* Ni3S4 (Fd-3m): DFT-PBEsol unit cell dimension a 9.307 Å; vs lab value: a = 9.5 Å (spinel)